Within optB88-vdW, Ba2ZrPbO6 (Fm-3m) (remark: doubtful) is found to have a hole mass (harmonic mean over directions) of 1.343 m_e. Within revPBE, Li4NBr (P-43m) (remark: doubtful) is found to have a hole mass (harmonic mean over directions) of 2.210 m_e. Within PBEsol, the magnesium mercury telluride Mg2HgTe3 (I-4m2) is found to have a hole mass (harmonic mean over directions) of 0.249 m_e. the magnesium lutetium oxide MgLu2O4 (I4/mmm) (at the lattice parameters of MgSc2O4) was studied in PBE, where its hole mass (harmonic mean over directions) equals 1.209 m_e. Within r2SCAN+D3(BJ)-ATM, the zirconium titanium oxide ZrTi3O8 (Cm) ((100) in-plane biaxial strain of +2.4%) (remark: doubtful) is found to have a hole mass (harmonic mean over directions) of 5.439 m_e. Within PBEsol, orthorhombic Ba2SiO4 (Pnma) (remark: doubtful) is found to have a hole mass (harmonic mean over directions) of 2.738 m_e. Within r2SCAN, Ge7SSe3Te3 (Cm) (remark: doubtful) is found to have a hole mass (harmonic mean over directions) of 0.185 m_e. Within PBE+D3(BJ), Al4Se3S (P3m1) (ε_biax = +2.4% in the (0001) plane, all other strains zero) is found to have a hole mass (harmonic mean over directions) of 0.467 m_e, an energy relative to the unstrained cell of 9.232 meV/atom and a mean in-plane stress, positive in tension of 2.669 GPa. Within r2SCAN, the lead hafnium titanium oxide Pb2HfTiO6 (Fm-3m) (+2.4% uniaxial strain parallel to [110]) (remark: doubtful) is found to have a hole mass (harmonic mean over directions) of 0.475 m_e. Within LDA, ZnBe3S2Se2 (P3m1) is found to have a hole mass (harmonic mean over directions) of 0.486 m_e. Al3GaAs3Sb (Ima2) was studied in PBEsol, where its hole mass (harmonic mean over directions) equals 0.181 m_e. Within PBE, the magnesium cadmium zinc oxide Mg2CdZnO4 (Pm) is found to have a hole mass (harmonic mean over directions) of 0.848 m_e.